Computed values

A Zn atom (with a share of the trapped electrons; neighbours O at 2.02, 2.04 and 2.04 Å; nearest metal In at 2.57 Å; 2.3 Å from the defect) at interstitial H (charge -1; as a hydroxyl; nearest metals Zn at 2.3 Å, Ga at 2.3 Å, In at 2.5 Å, Ga at 2.8 Å and Ga at 3.0 Å) in amorphous In-Ga-Zn oxide (In:Ga:Zn = 1:4:1) was studied in DFT (r2SCAN) (remark: a learned potential made the glass; metals trap two of the electrons, and in HSE06 such forms are almost never as stable as charge +1), where its Δns in the atomic sphere relative to the same atom without the defect equals 0.11.
A Ga atom (with a share of the trapped electrons; neighbours O at 1.89, 1.90 and 1.93 Å; nearest metal Ga at 2.63 Å; 1.65 Å from the defect) at an O vacancy (charge 0; the missing O was bonded to 3 Ga; nearest metals Ga at 1.6 Å, Ga at 1.7 Å, Ga at 2.3 Å, Ga at 3.2 Å and Ga at 3.3 Å) in a-Ga-Zn-O (cation ratio Ga:Zn = 5:1) was studied in DFT (r2SCAN) (remark: a learned potential made the glass; includes a lasting rearrangement of the glass), where its Δns in the atomic sphere relative to the same atom without the defect equals 0.09.
Within DFT (r2SCAN), an In atom (with a share of the trapped electrons; neighbours O at 2.19, 2.21, 2.24, 2.30 and 2.42 Å; nearest metal In at 2.86 Å; 2.58 Å from the defect) at an O vacancy holding one H (charge -1; as H on metal; the missing O was bonded to 3 In; nearest metals In at 1.4 Å, In at 2.2 Å, In at 2.6 Å, In at 3.6 Å and Ga at 3.8 Å) in amorphous mixed oxide of indium, gallium and zinc in the atomic proportions 4:1:1 (remark: a learned potential made the glass; metals trap two of the electrons, and in HSE06 such forms are almost never as stable as charge +1; includes a lasting rearrangement of the glass) is found to have a Δns in the atomic sphere relative to the same atom without the defect of 0.10.
An In atom (with a share of the trapped electrons; neighbours O at 2.17, 2.21 and 2.23 Å; nearest metal Zn at 2.85 Å; 1.56 Å from the defect) at an O vacancy holding one H (charge -1; as H on metal; the missing O was bonded to 1 In and 3 Zn; nearest metals In at 1.6 Å, Zn at 2.0 Å, Zn at 2.0 Å, Zn at 2.2 Å and Zn at 3.1 Å) in amorphous In-Ga-Zn oxide (In:Ga:Zn = 2:1:3) was studied in DFT (r2SCAN) (remark: a learned potential made the glass; it may ionize in a larger cell; metals trap two of the electrons, and in HSE06 such forms are almost never as stable as charge +1), where its Δns in the atomic sphere relative to the same atom without the defect equals 0.20.
A Ga atom (with a share of the trapped electrons; neighbours O at 1.88, 1.89 and 1.98 Å; nearest metal Ga at 2.54 Å; 4.27 Å from the defect) at an O vacancy holding one H (charge -1; as H on metal; the missing O was bonded to 2 In and 2 Ga; nearest metals Ga at 1.7 Å, Ga at 1.9 Å, In at 2.9 Å, In at 3.4 Å and In at 3.4 Å) in amorphous mixed oxide of indium, gallium and zinc in the atomic proportions 3:2:1 was studied in DFT (r2SCAN) (remark: a learned potential made the glass; it may ionize in a larger cell; metals trap two of the electrons, and in HSE06 such forms are almost never as stable as charge +1; includes a lasting rearrangement of the glass), where its Δns in the atomic sphere relative to the same atom without the defect equals 0.10.
Within DFT (r2SCAN), a Ga atom (with a share of the trapped electrons; neighbours O at 1.86, 1.89 and 1.95 Å; nearest metal In at 2.95 Å; 1.62 Å from the defect) at an O vacancy (charge 0; the missing O was bonded to 2 In and 1 Ga; nearest metals Ga at 1.6 Å, In at 2.0 Å, In at 2.3 Å, In at 3.6 Å and In at 3.7 Å) in a-In-Ga-O (cation ratio In:Ga = 1:1) (remark: a learned potential made the glass) is found to have a Δns in the atomic sphere relative to the same atom without the defect of 0.08.
Within DFT (r2SCAN), a Ga atom (with a share of the trapped electrons; neighbours O at 1.86, 1.91 and 1.98 Å; nearest metal Ga at 2.38 Å; 5.47 Å from the defect) at interstitial H (charge -1; as a hydroxyl; nearest metals Ga at 2.6 Å, Ga at 2.6 Å, Ga at 2.8 Å, Ga at 2.8 Å and In at 3.0 Å) in a-In-Ga-O (cation ratio In:Ga = 1:5) (remark: a learned potential made the glass; the structure isn't a minimum in HSE06; metals trap two of the electrons, and in HSE06 such forms are almost never as stable as charge +1; includes a lasting rearrangement of the glass) is found to have a Δns in the atomic sphere relative to the same atom without the defect of 0.12.